Simulation summary

Crystal	Space group	System	Method	Energy difference ΔE with respect to the unstrained lattice [meV/atom]	Mean in-plane stress σ∥ (positive = tensile) [GPa]
RbAu3Si	R3m	+0.5% biaxial strain in the (11-20) plane	GGA-PBEsol	0.309	0.435